When CH3SiNO [Pnma, #62] is calculated with HSE06+D3(BJ), the computed smallest direct gap is 7.190 eV.
When SbGaO2Se [P4mm] (+0.75% biaxial strain in the (001) plane) is calculated with r2SCAN0, the computed smallest direct gap is 3.545 eV and the median energy of the optical transitions is 6.652 eV.
We ran evGW@r2SCAN on SiC2N4 [Pn-3m, #224] (+2.4% biaxial strain parallel to (111)) and found that its computed smallest direct gap is 7.327 eV and its median energy of the optical transitions is 10.90 eV.
When C4Br4S3 [P-1, #2] is calculated with rVV10, the computed smallest direct gap is 1.103 eV.